Calculated properties

Calculations on BaSrAu4O8 (I-4) with DFT-LDA (remark: doubtful: it includes the strain energy of another functional's geometry) yield an energy of mixing from BaAu2O4 and SrAu2O4 in the I41/a structure of 4.910 meV/atom.